First-principles data

[r2SCAN+SOC] Po3Se (Im-3m, #229) (remark: doubtful: it includes the strain energy of another functional's geometry): mixing enthalpy (reference states: Po and Se, both in space group Pm-3m) = -13.75 meV per atom